compound & space group & theory & m$_{h}$ (∥ ab) [m0] & c-axis hole effective mass [m0] \\
\hline
MnGa2S4 & I-42m & r²SCAN & 0.75 & 1.8 \\